initially bare W(110), after adsorbing 10.6 F per nm², reaction F(g) → F(surface), 0.85 nm² cell | r2SCAN+rVV10 (remark: this method missed its lab check) | mean reaction energy (from zero up to this coverage): -5.06 eV
clean (100) surface of MgO following HF adsorption to a coverage of 8.5 molecules/nm², reaction HF(g) → HF(surface, split or whole), lateral cell area of 1.41 nm² | HSE06//r2SCAN+rVV10 (remark: not checked against measurements; a rebuilt layer, which a real surface needn't reach) | mean reaction energy (from zero up to this coverage): -1.68 eV | mean reaction energy (from 5.7 per nm² up to this coverage): -1.48 eV
AlN (10-10) surface, bare before adsorption, with 13.0 × 10¹⁴ Cl atoms/cm² adsorbed, reaction HCl(g) → Cl(surface) + 1/2 H2(g), lateral cell area of 0.93 nm² | r2SCAN+rVV10 (remark: not checked against measurements; a rebuilt layer, which a real surface needn't reach) | mean reaction energy (from zero up to this coverage): -0.34 eV
initially bare Si0.5Ge0.5(100), with buckled dimers (p(2×2)), after adsorbing 16.3 F per nm², reaction HF(g) → F(surface) + 1/2 H2(g), lateral cell area of 1.23 nm² | rev-vdW-DF2//r2SCAN+rVV10 (remark: r2SCAN+rVV10 missed its lab check on metals; a rebuilt layer, which a real surface needn't reach; one random arrangement of the alloy) | mean reaction energy (from zero up to this coverage): -1.39 eV
initially bare Al(111), after adsorbing 4.8 I per nm², reaction HI(g) → I(surface) + 1/2 H2(g), 0.83 nm² cell | r2SCAN+rVV10 (remark: this method missed its lab check) | mean reaction energy (from zero up to this coverage): -1.41 eV
Si(110):H, one H on each top Si atom, after substituting Cl for 9.6 H per nm², reaction H(surface) + 1/2 Cl2(g) → Cl(surface) + 1/2 H2(g), lateral cell area of 1.25 nm² | rev-vdW-DF2//r2SCAN+rVV10 (remark: r2SCAN+rVV10 missed its lab check on metals) | mean reaction energy (from zero up to this coverage): -1.47 eV
rearranged form of amorphous InGaZnO4 with OH, after replacing 1.7 OH per nm² by Cl, reaction OH(surface) + HCl(g) → Cl(surface) + H2O(g), 1.16 nm² cell | r2SCAN+rVV10 (remark: not checked against measurements; one patch of a glass that a learned potential made) | mean reaction energy (from zero up to this coverage): -0.79 eV | mean reaction energy (from 0.9 per nm² up to this coverage): -0.69 eV
initially bare wurtzite ZnO(10-10) with 6.0 × 10¹⁴ O cm⁻² replaced by S, reaction O(surface) + 1/2 S2(g) → S(surface) + 1/2 O2(g), lateral cell area of 1.34 nm² | HSE06//r2SCAN+rVV10 (remark: not checked against measurements) | mean reaction energy (from zero up to this coverage): 0.70 eV